CdInGaO4 (Imma), N substituting for O (next to 1 Cd, 1 Ga and 2 In), 1 in 16 by PBE => lattice constant a 6.285 Å, lattice constant b 6.500 Å, lattice constant c 9.078 Å, mean distance from the doped site to its 4 nearest neighbours 2.140 Å, change in volume per atom 0.378 %